formula & method & remark & thermochemical threshold energy at 0 K [eV] \\
\hline
gas-phase dissociative ionization e⁻ + Mo(MeCp)(CO) → Mo(MeCp)⁺ + CO + 2 e⁻ & ωB97M-V//ωB97X-D3(BJ) & not checked against measurements; far from the other functionals; a ground state's spin is unsure & 7.68 \\